When tetragonal-phase Hf<sub>0.5</sub>Zr<sub>0.5</sub>O<sub>2</sub> (P42/nmc) with substitutional nitrogen on 3.12% of the anion sublattice and 1.56% of oxygen sites left empty as compensating vacancies (relaxed lattice parameters and positions (zero stress), one Hf<sub>16</sub>Zr<sub>16</sub>O<sub>61</sub>N<sub>2</sub> SQS, no configurational averaging) is calculated with r2SCAN+rVV10, the mass per unit volume is 8.304 g/cc and the effective frequency of the polar phonons is 200 cm-1.
We ran DFT-PBEsol on randomly placed Al atoms on Mo sites in cubic Mo<sub>3</sub>Al (No. 223) (Mo-site fraction 4%, overall site fraction 3.1/100) and found that its mass per unit volume is 8.58 g/cc and its volume change relative to the perfect crystal with the same number of lattice sites (uncertainty at least 0.5 percentage points) is 0.2 %.